| Compound | Case | Theory | Remark | Energy relative to the F adatom [eV] |
|---|---|---|---|---|
| interstitial fluorine just below the aluminum-terminated (100) surface of RuAl | F coverage 5.6 atoms/nm² (4 per cell), most weakly bound atom at its most stable subsurface site within 2.15 Å of the surface, the rest staying adsorbed | RPBE on rescaled rev-vdW-DF2 geometries | the same calculation in rev-vdW-DF2 missed its lab check on pure metals; metastable, as a structure with another adatom moved lies lower; reference state: has an imaginary mode, so a lower structure may lie near | 5.23 |